Calculated properties

Ca0.5Ba0.5TiO3/SrGe0.5Sn0.5O3 heterojunction (substrate: Ca0.5Ba0.5TiO3(001))
functional: a dielectric-dependent hybrid+SOC
remark: this method failed a lab check: barrier for electrons
conduction band offset of the second layer with respect to the first layer: -0.295 eV

lanthanum gallate/La0.5Bi0.5Al0.25Sc0.75O3 heterojunction (substrate: La0.5Bi0.5Al0.25Sc0.75O3(001))
functional: a dielectric-dependent hybrid+SOC
remark: this method failed a lab check: barrier for electrons
conduction band offset of the second layer with respect to the first layer: -0.717 eV

Si0.5Ge0.375Sn0.125/Ge0.5Si0.5 heterojunction (substrate: Ge0.5Si0.5(001))
functional: HSE06+SOC
conduction band offset of the second layer with respect to the first layer: 0.020 eV
valence band offset of the first layer with respect to the second layer: 0.258 eV
calculated bandgap of the first layer: 0.690 eV
calculated bandgap of the second layer: 0.968 eV

strontium stannate/PbHf0.75Zr0.25O3 heterojunction (substrate: PbHf0.75Zr0.25O3(001))
functional: a dielectric-dependent hybrid+SOC
remark: this method failed a lab check: barrier for electrons
conduction band offset of the second layer with respect to the first layer: 0.898 eV

β-AlGaO3/β-Al1.25In0.5Ga0.25O3 heterojunction (substrate: β-Ga2O3(001))
functional: a dielectric-dependent hybrid+SOC
conduction band offset of the second layer with respect to the first layer: -0.444 eV
calculated bandgap of the first layer: 6.044 eV
calculated bandgap of the second layer: 5.597 eV

strontium stannate/potassium tantalate heterojunction (substrate: SrSnO3(001))
functional: a dielectric-dependent hybrid+SOC
remark: this method failed a lab check: barrier for electrons
conduction band offset of the second layer with respect to the first layer: -0.124 eV

Ga0.6875Al0.3125Sb/Al0.4375Ga0.5625As0.3125Sb0.6875 heterojunction (substrate: GaSb(001))
functional: HSE06+SOC
conduction band offset of the second layer with respect to the first layer: -0.158 eV
valence band offset of the first layer with respect to the second layer: 0.114 eV
calculated bandgap of the first layer: 0.984 eV
calculated bandgap of the second layer: 0.940 eV

In0.0625Al0.375Ga0.5625Sb/aluminum antimonide heterojunction (substrate: InAs(001))
functional: HSE06+SOC
conduction band offset of the second layer with respect to the first layer: 0.074 eV
valence band offset of the first layer with respect to the second layer: 0.308 eV
calculated bandgap of the first layer: 1.037 eV
calculated bandgap of the second layer: 1.419 eV

Sn0.09375Si0.90625/germanium heterojunction (substrate: Si0.3125Ge0.6875(001))
functional: HSE06+SOC
conduction band offset of the second layer with respect to the first layer: 0.529 eV
valence band offset of the first layer with respect to the second layer: -0.571 eV
calculated bandgap of the first layer: 0.742 eV
calculated bandgap of the second layer: 0.699 eV

In0.0625Al0.6875Ga0.25Sb/gallium antimonide heterojunction (substrate: InAs(110))
functional: HSE06+SOC
conduction band offset of the second layer with respect to the first layer: -0.333 eV
valence band offset of the first layer with respect to the second layer: -0.254 eV
calculated bandgap of the first layer: 1.206 eV
calculated bandgap of the second layer: 0.619 eV

Ga0.5Al0.5Sb/indium arsenide heterojunction (substrate: InAs(001))
functional: HSE06+SOC
conduction band offset of the second layer with respect to the first layer: -1.287 eV
valence band offset of the first layer with respect to the second layer: 0.409 eV
calculated bandgap of the first layer: 1.177 eV
calculated bandgap of the second layer: 0.300 eV

strontium titanate/SrTi0.5Hf0.5O3 heterojunction (substrate: SrTiO3(001))
functional: a dielectric-dependent hybrid+SOC
remark: this method failed a lab check: barrier for electrons
conduction band offset of the second layer with respect to the first layer: 0.869 eV

La0.5Bi0.5Ga0.5In0.5O3/Sr0.5Pb0.5SnO3 on K0.5Na0.5NbO3(001)
functional: a dielectric-dependent hybrid+SOC
remark: this method failed a lab check: barrier for electrons
conduction band offset of the second layer with respect to the first layer: -0.876 eV

KSb0.75Ta0.25O3/Ag0.5K0.5NbO3 heterojunction (substrate: SrTiO3(001))
functional: a dielectric-dependent hybrid+SOC
remark: this method failed a lab check: barrier for electrons
conduction band offset of the second layer with respect to the first layer: 0.050 eV

LaAl0.5Y0.5O3/BaHf0.25Ti0.75O3 on BaHf0.25Ti0.75O3(001)
functional: a dielectric-dependent hybrid+SOC
remark: this method failed a lab check: barrier for electrons
conduction band offset of the second layer with respect to the first layer: -3.208 eV

Sn0.0625Si0.9375/Ge0.25Si0.75 heterojunction (substrate: Ge0.25Si0.75(001))
functional: HSE06+SOC
conduction band offset of the second layer with respect to the first layer: 0.065 eV
valence band offset of the first layer with respect to the second layer: -0.012 eV
calculated bandgap of the first layer: 0.967 eV
calculated bandgap of the second layer: 1.020 eV

strontium hafnate/Ba0.5Sr0.5Zr0.75Ti0.25O3 heterojunction (substrate: Ba0.5Sr0.5Zr0.75Ti0.25O3(001))
functional: a dielectric-dependent hybrid+SOC
remark: this method failed a lab check: barrier for electrons
conduction band offset of the second layer with respect to the first layer: -1.706 eV

Ga0.75Al0.25P/gallium phosphide heterojunction (substrate: GaP(001))
functional: HSE06+SOC
conduction band offset of the second layer with respect to the first layer: 0.139 eV
valence band offset of the first layer with respect to the second layer: -0.147 eV
calculated bandgap of the first layer: 2.226 eV
calculated bandgap of the second layer: 2.218 eV

indium phosphide/In0.875Ga0.125As0.875P0.125 heterojunction (substrate: InP(001))
functional: HSE06+SOC
conduction band offset of the second layer with respect to the first layer: -0.404 eV
valence band offset of the first layer with respect to the second layer: -0.496 eV
calculated bandgap of the first layer: 1.384 eV
calculated bandgap of the second layer: 0.485 eV

β-Ga1.75Al0.25O3/β-Ga1.75In0.25O3 heterojunction (substrate: β-Ga1.75Al0.25O3(−201))
functional: a dielectric-dependent hybrid+SOC
conduction band offset of the second layer with respect to the first layer: -0.245 eV
calculated bandgap of the first layer: 5.306 eV
calculated bandgap of the second layer: 4.901 eV

β-Ga2O3/β-Al0.5In0.5GaO3 on β-In0.25Ga1.75O3(−201)
functional: a dielectric-dependent hybrid+SOC
conduction band offset of the second layer with respect to the first layer: 0.253 eV
calculated bandgap of the first layer: 4.803 eV
calculated bandgap of the second layer: 4.731 eV

Zn0.4375Hg0.5625S/ZnSe0.5625S0.4375 heterojunction (substrate: GaAs(110))
functional: HSE06+SOC
conduction band offset of the second layer with respect to the first layer: 1.003 eV
valence band offset of the first layer with respect to the second layer: 0.011 eV
calculated bandgap of the first layer: 1.413 eV
calculated bandgap of the second layer: 2.427 eV

Ga0.3125Al0.6875N/Al0.875In0.125N heterojunction (substrate: AlN(10−10))
functional: HSE06+SOC
conduction band offset of the second layer with respect to the first layer: -0.303 eV
calculated bandgap of the first layer: 4.865 eV
calculated bandgap of the second layer: 4.607 eV

Si0.3125Ge0.6875/Ge on Ge(110)
functional: HSE06+SOC
conduction band offset of the second layer with respect to the first layer: 0.030 eV
valence band offset of the first layer with respect to the second layer: -0.207 eV
calculated bandgap of the first layer: 0.893 eV
calculated bandgap of the second layer: 0.716 eV